DFT results

PET-MAD-S 1.6 (machine-learned potential) run on tetragonal Cd4Po2SSe in No. 82 finished: bulk modulus B = 43 GPa
SevenNet-l3i5 (machine-learned potential) run on trigonal BaF6V2 in No. 162 (remark: not the ground state) finished: bulk modulus B = 62 GPa
HSE06 run on Ti3TaNb2Mo3Al3 in Cmm2 finished: bulk modulus B = 167 GPa
PET-OMat-S (machine-learned potential) run on monoclinic AgLaSe4Sr2 in No. 10 finished: bulk modulus B = 45 GPa
HSE06 run on orthorhombic CsNa2RbSSe in No. 44 finished: bulk modulus B = 21 GPa
PET-OMat-S (machine-learned potential) run on FeCo4 in R-3m finished: bulk modulus B = 168 GPa
HSE06 run on TiNb2Cr in P4/mmm (remark: doubtful: the cell is unstable against strain in DFT) finished: bulk modulus B = 169 GPa
Stillinger-Weber (force field) run on Cd2Zn2S3Te in R3m finished: bulk modulus B = 84 GPa
r2SCAN run on triclinic Na4SSe3Sn2Te2 in No. 1 finished: bulk modulus B = 21 GPa
PBEsol run on SrCaAgBi in F-43m finished: bulk modulus B = 38 GPa
PBEsol run on tetragonal AgIn4Ni in No. 123 finished: bulk modulus B = 75 GPa
HSE06 run on Y4InAl in P-6m2 finished: bulk modulus B = 57 GPa
PET-OMat-S (machine-learned potential) run on tetragonal MoRh2Zr3 in No. 123 finished: bulk modulus B = 153 GPa
PBEsol run on Ga2Al2PSb3 in R3m finished: bulk modulus B = 57 GPa
PBEsol run on Ir3Zn in P4/mmm finished: bulk modulus B = 284 GPa
HSE06 run on rhombohedral Hf2MnW3 in No. 166 finished: bulk modulus B = 233 GPa
PET-OMat-S (machine-learned potential) run on orthorhombic CaO6PbTi2 in No. 25 finished: bulk modulus B = 68 GPa
vdW-DF-C09 run on hexagonal KLaPo2 in No. 194 finished: bulk modulus B = 26 GPa
PBEsol run on hexagonal In3Ir2Ti3 in No. 189 finished: bulk modulus B = 153 GPa
PBEsol run on tetragonal C2N2TiV3 in No. 139 finished: bulk modulus B = 324 GPa
PBEsol run on rhombohedral Bi2PdPt2 in No. 166 finished: bulk modulus B = 128 GPa
PBEsol run on orthorhombic Ba6Ca3Mg2Sr in No. 44 finished: bulk modulus B = 13 GPa
PBEsol run on La2RuGe in Amm2 finished: bulk modulus B = 69 GPa
PBEsol run on BeZnS2 in I-42d finished: bulk modulus B = 88 GPa
PBEsol run on La6Sb2Se3S in C2 finished: bulk modulus B = 70 GPa
AM05 run on KMg4Sb3 in P4/mmm finished: bulk modulus B = 23 GPa
PBEsol run on cubic Au4Cd3GaMg4 in No. 215 finished: bulk modulus B = 71 GPa
PET-OMAD-S (machine-learned potential) run on Ba2SrSnO in P4/mmm finished: bulk modulus B = 42 GPa
HSE06 run on tetragonal Rh2TaZn in No. 123 finished: bulk modulus B = 190 GPa
MACE-MPA-0 (machine-learned potential) run on orthorhombic GePb3Ti8 in No. 44 finished: bulk modulus B = 125 GPa
r2SCAN run on cubic IrMgRuTi in No. 216 finished: bulk modulus B = 200 GPa
PBEsol run on rhombohedral CuSr2Zn in No. 160 finished: bulk modulus B = 23 GPa